- ordered Ba0.5Sr0.5AgO2 [I4/mmm]: DFT-r2SCAN principal EFG component V_zz at the Ag site 11.3 ×10²¹ V/m², Ag quadrupolar asymmetry parameter η_Q 0.00, principal EFG component V_zz at the Ba site -5.28 ×10²¹ V/m², Ba quadrupolar asymmetry parameter η_Q 0.00, magnitude of e²qQ/h at the Ba site 30.1 MHz, max. NQR freq. (Ba) 15.1 MHz
- Y2PaMoO8 [Cmmm]: DFT-r2SCAN principal EFG component V_zz at the Y site 3.70 ×10²¹ V/m², Y quadrupolar asymmetry parameter η_Q 0.16, principal EFG component V_zz at the Mo site -4.50 ×10²¹ V/m², Mo quadrupolar asymmetry parameter η_Q 0.54, magnitude of e²qQ/h at the Mo site 2.40 MHz, max. NQR freq. (Mo) 0.684 MHz
- Ti3Mn2Ga6 [Pmmn]: DFT-r2SCAN principal EFG component V_zz at the Mn site 4.17 ×10²¹ V/m², Mn quadrupolar asymmetry parameter η_Q 0.04, magnitude of e²qQ/h at the Mn site 33.3 MHz, max. NQR freq. (Mn) 9.98 MHz
- La12SnGe5 [Immm]: DFT-r2SCAN principal EFG component V_zz at the Sn site 9.61 ×10²¹ V/m², Sn quadrupolar asymmetry parameter η_Q 0.38
- La2Ge3 [Immm]: DFT-r2SCAN principal EFG component V_zz at the La site 5.95 ×10²¹ V/m², La quadrupolar asymmetry parameter η_Q 0.35, magnitude of e²qQ/h at the La site 29.6 MHz, max. NQR freq. (La) 6.27 MHz
- Li2La2Si3 [Cmcm]: DFT-r2SCAN principal EFG component V_zz at the Li site -0.05 ×10²¹ V/m², Li quadrupolar asymmetry parameter η_Q 0.25, magnitude of e²qQ/h at the Li site 0.053 MHz, max. NQR freq. (Li) 0.027 MHz
- Hf2NiAl8 [P4/mmm]: DFT-r2SCAN principal EFG component V_zz at the Hf site -3.30 ×10²¹ V/m², Hf quadrupolar asymmetry parameter η_Q 0.00, magnitude of e²qQ/h at the Hf site 269 MHz, max. NQR freq. (Hf) 57.5 MHz, principal EFG component V_zz at the Ni site 2.21 ×10²¹ V/m², Ni quadrupolar asymmetry parameter η_Q 0.00
- Ir2ZnIn [P4/mmm]: DFT-r2SCAN principal EFG component V_zz at the Zn site 0.48 ×10²¹ V/m², Zn quadrupolar asymmetry parameter η_Q 0.00, magnitude of e²qQ/h at the Zn site 1.42 MHz, max. NQR freq. (Zn) 0.425 MHz, principal EFG component V_zz at the In site -0.51 ×10²¹ V/m², In quadrupolar asymmetry parameter η_Q 0.00
- La2Cu3InGe4 [P-4m2]: DFT-r2SCAN principal EFG component V_zz at the La site 5.09 ×10²¹ V/m², La quadrupolar asymmetry parameter η_Q 0.52, magnitude of e²qQ/h at the La site 25.3 MHz, max. NQR freq. (La) 5.28 MHz, principal EFG component V_zz at the In site -5.99 ×10²¹ V/m², In quadrupolar asymmetry parameter η_Q 0.00
- DyNiGe2 [Immm]: DFT-r2SCAN principal EFG component V_zz at the Ni site 2.38 ×10²¹ V/m², Ni quadrupolar asymmetry parameter η_Q 0.97, magnitude of e²qQ/h at the Ni site 9.33 MHz, max. NQR freq. (Ni) 5.35 MHz
- TaNiSe2 [P21/c]: r2SCAN+rVV10 principal EFG component V_zz at the Ni site 2.73 ×10²¹ V/m², Ni quadrupolar asymmetry parameter η_Q 0.80, magnitude of e²qQ/h at the Ni site 10.7 MHz, max. NQR freq. (Ni) 5.89 MHz, principal EFG component V_zz at the Ta site 22.0 ×10²¹ V/m², Ta quadrupolar asymmetry parameter η_Q 0.43
- Sr3Sc2IrO9 [P-3m1]: DFT-r2SCAN principal EFG component V_zz at the Sc site 0.15 ×10²¹ V/m², Sc quadrupolar asymmetry parameter η_Q 0.03, magnitude of e²qQ/h at the Sc site 0.798 MHz, max. NQR freq. (Sc) 0.171 MHz
- Na4Y3CrS8 [R-3m]: DFT-r2SCAN principal EFG component V_zz at the Y site 3.15 ×10²¹ V/m², Y quadrupolar asymmetry parameter η_Q 0.27, principal EFG component V_zz at the Cr site -0.60 ×10²¹ V/m², Cr quadrupolar asymmetry parameter η_Q 0.00, magnitude of e²qQ/h at the Cr site 2.17 MHz, max. NQR freq. (Cr) 1.08 MHz
- LaNiIrAs2 [P4/nmm]: DFT-r2SCAN principal EFG component V_zz at the La site 2.70 ×10²¹ V/m², La quadrupolar asymmetry parameter η_Q 0.00, magnitude of e²qQ/h at the La site 13.4 MHz, max. NQR freq. (La) 2.88 MHz, principal EFG component V_zz at the Ni site -1.00 ×10²¹ V/m², Ni quadrupolar asymmetry parameter η_Q 0.00
- NiSnAs [P21/c]: DFT-r2SCAN principal EFG component V_zz at the As site 12.8 ×10²¹ V/m², As quadrupolar asymmetry parameter η_Q 0.56, magnitude of e²qQ/h at the As site 96.3 MHz, max. NQR freq. (As) 50.6 MHz
- VPtGa [Cmmm]: DFT-r2SCAN principal EFG component V_zz at the Ga site -0.43 ×10²¹ V/m², Ga quadrupolar asymmetry parameter η_Q 0.99, magnitude of e²qQ/h at the Ga site 1.77 MHz, max. NQR freq. (Ga) 1.02 MHz